Simulation summary

Calculations on WO2 [#225] (+1% biaxial strain parallel to (001), zero out-of-plane strain) with GGA-PBEsol yield a density of states within about 0.2 eV of the Fermi level of 1.448 states/eV per atom, a mean Fermi velocity of 2.033 10⁵ m/s, a Drude plasma energy (mean over directions) of 4.543 eV, a Drude plasma energy (in the basal plane) of 4.496 eV, a Drude plasma energy (along c) of 4.634 eV and a resistivity times mean free path, ρλ (mean over directions) of 5.695 10⁻¹⁶ Ω m².